Computed values

crystal & case & functional & remark & E$_{act}$ vs. separately adsorbed reactants [eV] \\
\hline
SiH$_{4}$* + Cl* → SiH$_{3}$* + HCl* over Rh(211) at an Cl precoverage of 5.6 per nm² & surface cell area 1.07 nm² & r2SCAN+rVV10//rev-vdW-DF2 & the same calculation in rev-vdW-DF2 missed its lab check on clean surfaces' barriers; an adsorbed state may be short-lived; only a state on top of the layer, and a chemisorbed one may have been missed; it may split as it lands; only an estimate, as no saddle converged; the slab's lower magnetic state isn't used & 0.24 \\
reaction Cu(P(CH3)3)(Cp)* + H* → Cu(P(CH3)3)* + CpH* on Al-terminated θ-CuAl2(001) precovered with 16.4 H per nm² & surface cell area 1.83 nm² & optB88-vdW//rev-vdW-DF2 & the same calculation in rev-vdW-DF2 missed its lab check on clean surfaces' barriers; the surface itself rearranges; the layer rearranges into a higher form than its reference, and a lower one may exist; the barrier may be too high, as the path starts above the reactants' lowest state; may include a further rebuilding of the surface; DFT didn't follow the whole path & 0.82 \\
surface step Al(CH$_{3}$)$_{2}$Cl* + ZrBr$_{4}$* → Al(CH$_{3}$)$_{2}$BrCl* + ZrBr$_{3}$* at the Al-terminated (110) facet of D0_23-type ZrAl$_{3}$ & - & optB88-vdW//rev-vdW-DF2 & the same calculation in rev-vdW-DF2 missed its lab check; the saddle is only one stage's, and another may be higher; a much lower path may exist; DFT didn't follow the whole path & 1.65 \\
the reaction Ru(CH3)Cp(CO)2* + O* → Ru(CH3)Cp(CO)* + CO2* on Ru(0001) precovered with 10.1 O per nm² & 1.59 nm² cell & r2SCAN+rVV10//rev-vdW-DF2 & the same calculation in rev-vdW-DF2 missed its lab check on clean surfaces' barriers; the barrier may be too high, as the path starts above the reactants' lowest state; the barrier may be too low, as DFT didn't follow the whole path; DFT didn't follow the whole path & 2.17 \\
CH$_{3}$C(O)$_{2}$CHC(CH$_{3}$)O* + O* -> CH$_{3}$C(O)$_{2}$CHC(CH$_{2}$)O* + OH* on Ir (100) & - & RPBE//rev-vdW-DF2 & - & 0.73 \\
AlCl3* + NiCl2* -> AlCl4* + NiCl* on Al-terminated Ni2Al3 (10-11) & - & rev-vdW-DF2 & this method missed its lab check & 1.09 \\
the reaction HCl* + O* → OH* + Cl* on Al/Ru-terminated RuAl(110) & - & optB88-vdW//rev-vdW-DF2 & the same calculation in rev-vdW-DF2 missed its lab check; the top lies below the separated reactants or products & -0.04 \\
the reaction MoNBr* + H* → MoN* + HBr* on Mo/N-terminated β-Mo2N(001) & - & r2SCAN+rVV10//rev-vdW-DF2 & the same calculation in rev-vdW-DF2 missed its lab check; the path's real top is probably higher; only an estimate, as no saddle converged; the top lies below the separated reactants or products & 2.74 \\
SiH$_{4}$* + Cl* ⟶ SiH$_{3}$* + HCl* over the Si-terminated tetragonal-phase WSi$_{2}$(112) slab precovered with 8.0 Cl atoms per nm² & surface cell area 1.24 nm² & optB88-vdW//rev-vdW-DF2 & the same calculation in rev-vdW-DF2 missed its lab check on clean surfaces' barriers; the surface itself rearranges; the layer rearranges into a lower form than its reference; the layer has a lower arrangement that the search missed; the barrier may be too high, as the path starts above the reactants' lowest state; the layer rearranges into a higher form than its reference, and a lower one may exist; may include a further rebuilding of the surface & 2.26 \\
the reaction Nb(CH3)3Cl2* + H* → Nb(CH3)3Cl* + HCl* on Si-terminated NbSi2(10-12) precovered with 9.8 H per nm² & 1.53 nm² cell & r2SCAN+rVV10//rev-vdW-DF2 & the same calculation in rev-vdW-DF2 missed its lab check on clean surfaces' barriers; the layer rearranges into a higher form than its reference, and a lower one may exist; the barrier may be too low, as DFT didn't follow the whole path; DFT didn't follow the whole path & 1.76 \\
reaction Ni(iPr-amd)2* + H* → Ni(iPr-amd)* + HiPr-amd* on Ni/Si-terminated NiSi(111) precovered with 2.6 H per nm² & 1.54 nm² cell, HiPr-amd: N,N'-diisopropylacetamidine, iPr-amd: N,N'-diisopropylacetamidinate & RPBE//rev-vdW-DF2 & the layer rearranges into a higher form than its reference, and a lower one may exist; a lower path may have been missed & 0.67 \\
reaction Hf(MeCp)2* + H* → Hf(MeCp)* + MeCpH* on Hf/N-terminated HfN(100) & MeCpH: 1-methylcyclopentadiene & optB88-vdW//rev-vdW-DF2 & the same calculation in rev-vdW-DF2 missed its lab check; only an estimate, as no saddle converged & 1.53 \\
reaction Cu(hfac)(vtms)* + H* → Cu(vtms)* + Hhfac* on Al/Cu-terminated η2-CuAl(001) (axes b < c < a) & Hhfac: hexafluoroacetylacetone (enol), hfac: hexafluoroacetylacetonate, vtms: vinyltrimethylsilane, SiC5H12 & optB88-vdW//rev-vdW-DF2 & the same calculation in rev-vdW-DF2 missed its lab check; the saddle is only one stage's, and another may be higher; DFT didn't follow the whole path & 1.58 \\
reaction MoCp2Cl2* + B* → MoCp2Cl* + BCl* on Mo(110) precovered with 24.0 B per nm² & surface cell area 1.75 nm² & optB88-vdW//rev-vdW-DF2 & the same calculation in rev-vdW-DF2 missed its lab check on clean surfaces' barriers; the search may have missed a lower arrangement of the layer; the path may rise further; only an estimate, as no saddle converged & 1.12 \\
MoI$_{2}$* + H* → MoI* + HI* on Si-terminated Mo$_{5}$Si$_{3}$(110) & - & rev-vdW-DF2 & this method missed its lab check; the path's real top is probably higher; only an estimate, as no saddle converged & 2.78 \\
reaction Pt(CH3)3(Cp)* + O* → Pt(cyclo[CCHCHCHCH])(CH3)3* + OH* on Pt(111) & - & r2SCAN+rVV10//rev-vdW-DF2 & the same calculation in rev-vdW-DF2 missed its lab check & 1.09 \\